Simulation summary

Cd2Ir2Al3Sn (space group Cm, #8) was studied in vdW-DF-C09 (remark: doubtful: it includes the strain energy of another functional's geometry), where its energy of mixing from CdIrSn2 and CdIrAl2 in the Cmcm structure equals -12.30 meV/atom.